First-principles data

Task: estimate the TASK result for a sheet of titanium dichloride [R3m] (4-layer).
Answer: electron affinity χ 3.14 eV

Q: What does r2SCAN+D3(BJ) give for a rubidium hydrosulfide(11$\bar{2}$0) slab [R3m] (15.5 Å slab)?
A: The electron affinity χ is 1.25 eV.

Task: estimate the mBEEF result for the (010) surface of Cu2SnS3 [Fdd2] (17.1 Å film).
Answer: electron affinity χ 5.06 eV

Q: What does optB88-vdW give for the (001) surface of LaSbO4 [C2/c] (8.2 Å film)?
A: The electron affinity χ is 3.70 eV.

Task: estimate the MGGAC result for a Tl$_{2}$CdGeS$_{4}$(100) slab [I$\bar{4}$2m] (7.7 Å slab).
Answer: electron affinity χ 4.74 eV

Task: estimate the HISS result for the (10-10) surface of BaTlSb [P63mc] (16.7 Å film).
Answer: electron affinity χ 2.67 eV

Task: estimate the HSE06@PBE result for a (110) film of zirconium dioxide (thickness ≈ 7 Å, Hf substituted for the outermost Zr).
Answer: electron affinity χ 2.01 eV

Task: estimate the GAM result for the (110) surface of Ta2Se3 [P21/m] (8.9 Å film).
Answer: electron affinity χ 3.51 eV

Task: estimate the vdW-DF result for a LiInSi$_{2}$O$_{6}$ clinopyroxene(001) slab (10.1 Å slab).
Answer: electron affinity χ 4.36 eV

Q: What does MS-PBEl give for a CdZnSeTe(010) slab [Cc] (17.2 Å slab)?
A: The electron affinity χ is 3.91 eV.

Q: What does hybrid DFT (HSE06) give for a Hf$_{2}$N$_{2}$Se(11$\bar{2}$0) slab [P6$_{3}$/mmc] (5.4 Å slab)?
A: The electron affinity χ is 4.66 eV.

Task: estimate the DFT (r2SCAN) result for a magnesium orthosilicate(010) slab [Fddd] (11.6 Å slab).
Answer: electron affinity χ 3.17 eV

Task: estimate the DFT (r2SCAN) result for a monoclinic cerium niobate(010) slab (5.6 Å slab).
Answer: electron affinity χ 3.74 eV

Task: estimate the HISS+SOC result for the (100) surface of La5P4As [Immm] (8.5 Å film) (remark: doubtful: this k-mesh is coarse for a metal).
Answer: electron affinity χ 2.99 eV

Task: estimate the MS0 result for a BaLaS$_{2}$F(100) slab [P4/nmm] (8.3 Å slab).
Answer: electron affinity χ 3.24 eV

Task: estimate the DFT (PBEsol) result for the (100) surface of CdHg2Te3 [I-4m2] (4.6 Å film).
Answer: electron affinity χ 3.72 eV